Computed values

PET-OMat-S (machine-learned potential) gives SbNO (Cc) (+0.5% biaxial strain in the (001) plane) a volume of 21.0 Å³ per atom.
PBEsol gives Al3Au2Zn (P4/mmm) a resistivity times mean free path, ρλ (along c) of 31.27 10⁻¹⁶ Ω m².